With rev-vdW-DF2, we obtain for cubic SbSe2 (Pa-3, No. 205) an average volume per atom of 27.0 Å3/atom.
With AM05, we obtain for tetragonal Al3RhPt2 (P4/mmm, No. 123) an average volume per atom of 14.0 Å3/atom.
With SCAN, we obtain for trigonal AcLi2NaP2 (P-3m1, No. 164) an average volume per atom of 20.1 Å3/atom.
With BLYP, we obtain for hexagonal SnNi7 (P-6m2, No. 187) (remark: doubtful: it includes the strain energy of another functional's geometry) an enthalpy of formation of 0.13 eV atom⁻¹.
Calculations on Mo3Ru4Co (Cmm2) with rVV10 yield an average volume per atom of 14.6 Å3/atom.
With r²SCAN+D3(BJ), we obtain for monoclinic VMo3S2Se6 (Pm, No. 6) (+2.4% equibiaxial strain in (001), other strain components zero) a calculated bandgap energy of 0.00 eV.
Calculations on tetragonal Al2MnV (P4/mmm, No. 123) with DFT-LDA yield an elastic constant C13 of 137.6 GPa, an elastic constant C33 of 168.5 GPa, an elastic constant C44 of 145.5 GPa, a largest atomic spin magnetic moment of 2.023 Bohr magnetons, a magnetocrystalline anisotropy K per atom (K > 0 for an easy axis) of 0.074 meV atom⁻¹ and a volumetric magnetocrystalline anisotropy Kmc (positive for easy axis, negative for easy plane) of 0.917 MJ/m³.
Calculations on tetragonal GaCa2BaO4F (I4/mcm, No. 140) with HSE06 hybrid DFT yield an average volume per atom of 13.7 Å3/atom.